First-principles data

r2SCAN gives oxygen vacancy in TiN(001)/monoclinic HfO₂(010)/TiN(001) capacitor stack with 3.7 nm⁻² of additional oxygen (interface 2, m-HfO₂ side, 9.2 Å from the electrode's surface plane, site bonded to 3 Hf, 9.4×10¹³ /cm²) (remark: one site in one model) a defect charge state q at the Fermi level of the electrode of 2 e, a Bader electron transfer from the defect to the electrode of 1.12 and a smallest Hf-Hf separation across the vacancy of 3.67 Å.